Computed values

Calculations on CrWN2 (space group Pmm2) (-2% uniaxial strain along [010]) with PBE yield a density of states within about 0.2 eV of the Fermi level of 0.634 states/eV per atom, a mean Fermi velocity of 3.267 10⁵ m/s, an energy relative to the unstrained cell of 7.416 meV/atom and a uniaxial stress, positive in tension of -13.13 GPa.